Computed values

| compound | space group | case | functional | density of states within about 0.2 eV of the Fermi level [states/eV per atom] |
|---|---|---|---|---|
| NiGe₄(101) | P4/nbm, no. 125 | 5.7 Å film | DFT-HSE06 | 0.285 |
| La₂Pd₆Al | R3̄m, no. 166 | - | optB86b-vdW | 0.337 |